Simulation summary

Q: What does GGA-PBE give for Na4WO5 (space group I4)?
A: The formation energy per atom is -2.0 eV/atom.

Task: estimate the GGA-PBE result for Cr3Co3GaAs2 (space group P-62m, hexagonal).
Answer: formation energy per atom -0.1 eV/atom

Q: What does r²SCAN give for LiTiSi2O6 clinopyroxene (space group C2/c, monoclinic)?
A: The formation energy per atom is -3.0 eV/atom.

Task: estimate the HSE result for LuInGa2O6 (space group P-3m1, trigonal).
Answer: theoretical bandgap 3.6 eV